With r2SCAN+rVV10, we obtain for Cmcm ScSi(010) on P-4m2 HgCdTe2(100) [zincblende (110)] a shortest interatomic distance across the interface of 2.58 angstrom and an interfacial dipole shift of -1.98 eV.
Calculations on tetragonal TaO<sub>2</sub>(110)/cubic InP(110) with r2SCAN+rVV10 yield a shortest interatomic distance across the interface of 1.71 angstrom and an interfacial dipole shift of -0.27 eV.